Calculated properties

compound  symmetry  method  heat of formation [eV atom⁻¹]
Ag2KFrTe2  P-3m1  DFT-PBEsol  -0.60